* AgGaP2Se4S2 [C2]: DFT (r2SCAN) (remark: doubtful: it includes the strain energy of another functional's geometry) ΔE_mix vs. C2 AgGaP2S6 and C2 AgGaP2Se6 2.586 meV/atom